| compound | space group | system | theory | remark | highest optical phonon frequency at Γ [cm^-1] |
|---|---|---|---|---|---|
| S1 Se2 Te1 Zn4 | Pmm2, orthorhombic | P = 4 GPa | DFT (PBEsol) | without LO-TO splitting | 327 |
| Cr1 Ni1 Sn1 | F-43m, cubic | - | DFT (PBEsol) | not the ground state; without LO-TO splitting | 235 |